compound, system, theory, remark, result
bare rutile GeO2(110), "ordered monolayer of the phosphonic acid C12H27O3P (R-PO(OH)2 → RPO3H* + H*, R = dodecyl, H* on a surface anion), molecules packed at 3.74 per nm², 2 to a cell", BEEF-vdW on rev-vdW-DF2 geometries, this kind of calculation missed its lab check; sensitive to the slab's thickness; such changes were mostly too negative, coating-induced vacuum level shift without band bending -2.01 eV
ligand-release step Mo((CH3)3CN)2(N(CH3)2)2_ads → Mo((CH3)3CN)(N(CH3)2)2_ads + (CH3)3CN_ads on Al-precovered Mo(110) (14.3 Al per nm²), 1.75 nm² surface supercell, harmonic transition-state theory on r2SCAN+rVV10//rev-vdW-DF2, "the same calculation in rev-vdW-DF2 missed its lab check on clean surfaces' barriers; the saddle has no imaginary mode on a rigid slab; may be too fast, as any rise to the separated fragments isn't counted", "log10(k1/s⁻¹), forward step, T = 200 °C 7.1; log10(k1/s⁻¹), forward step, T = 300 °C 8.0; log10(k1/s⁻¹), forward step, T = 400 °C 8.6; common logarithm of the reaction probability per molecule striking the surface from the gas at 300 °C 0.0"